Crystal; Space group; Case; Method; Remark; Result
tetragonal Ti2TaCo3; #123; Mg_Ti center, 1 out of 8; HSE06; doubtful: the cells may be in different spin or electronic states, so their differences needn't come from the stated change; "density of states within about 0.4 eV of the Fermi level 0.359 states/eV per atom; spin polarisation near the Fermi level 49.38 %; net spin moment of the cell 13.56 μB; largest spin moment on one atom 1.683 μB"
tetragonal Sr2Rh4AgSn3; #115; -; r2SCAN+SOC; -; density of states within about 0.4 eV of the Fermi level 0.433 states/eV per atom
monoclinic tungsten diphosphide; -; V_P⁰ center (6-fold site), 36-atom host supercell; HISS; -; density of states within about 0.4 eV of the Fermi level 0.329 states/eV per atom
monoclinic Cr2CoIrC; #12; -; vdW-DF-C09; -; density of states within about 0.4 eV of the Fermi level 0.988 states/eV per atom